DFT results

## Si: the Si(001) surface with 1 C, 2 Cl and 1 Si added, structure 527c52
PBEsol results
energy from the start: -0.89 eV